Ca4GeSi in Pmc21, #26, (010) facet by r²SCAN -> adsorption energy of whole NH3 in r2SCAN -0.79 eV